{"compound": "rhombohedral Eu₂PBr", "space_group": "R3̄m", "method": "PBEsol", "DOS near EF (about ±0.2 eV) [states/eV per atom]": 2.455, "⟨vF⟩ [10⁵ m/s]": 0.481, "spin polarization around the Fermi energy [%]": 95.53, "maximum spin magnetic moment on a single atom [μ_B]": 6.757}
{"compound": "tetragonal RhZn₈ intermetallic", "space_group": "I4/mmm", "system": "(100)-oriented surface, 8.2 Å film", "method": "LDA", "remark": "doubtful", "DOS near EF (about ±0.2 eV) [states/eV per atom]": 0.334}